DFT results

## B19 WIr
HSE12+SOC results
frequency of the lowest Γ-point optical mode (negative values denote imaginary frequencies): 78.63 cm^-1

## La2AgCuSi2 (space group P-6m2)
GGA-PBEsol results
frequency of the lowest Γ-point optical mode (negative values denote imaginary frequencies): 45.16 cm^-1
300 K lattice-scattering resistivity in the basal plane: 32.25 μΩ-cm
phonon-limited resistivity along the c axis at room temperature: 303.0 μΩ-cm
λ: 0.220
conduction-electron mean free path at room temperature: 10.22 nm

## Li2InGaSe4 (space group I-4), +3% uniaxial strain along [001]
r2SCAN+D3(BJ) results
frequency of the lowest Γ-point optical mode (negative values denote imaginary frequencies): 67.59 cm^-1
direction-averaged optical dielectric constant: 5.409
orientationally averaged refractive index in the long-wavelength limit: 2.326
optical anisotropy Δn (n_e − n_o): 0.098

## In4AlSb3P2 (space group Cm), -0.5% biaxial strain in the (001) plane
PET-OMAD-S (machine-learned potential) results
frequency of the lowest Γ-point optical mode (negative values denote imaginary frequencies): 37.05 cm^-1

## BiRhI6 (space group C2, #5), -0.75% uniaxial strain along [100]
SevenNet-l3i5+D3(BJ) (machine-learned potential) results
frequency of the lowest Γ-point optical mode (negative values denote imaginary frequencies): 29.90 cm^-1

## Cs2GeClBr5 (space group I4mm, #107)
PET-OMAD-S+D3(BJ) (machine-learned potential) results
frequency of the lowest Γ-point optical mode (negative values denote imaginary frequencies): 46.85 cm^-1

## Ni2AuCd (space group P4/mmm, #123)
r²SCAN results
frequency of the lowest Γ-point optical mode (negative values denote imaginary frequencies): 86.50 cm^-1

## CoIr2Si6 (space group P-3m1)
GGA-PBEsol results
frequency of the lowest Γ-point optical mode (negative values denote imaginary frequencies): 56.84 cm^-1
300 K lattice-scattering resistivity in the basal plane: 19.00 μΩ-cm
phonon-limited resistivity along the c axis at room temperature: 39.10 μΩ-cm
λ: 0.613
conduction-electron mean free path at room temperature: 5.932 nm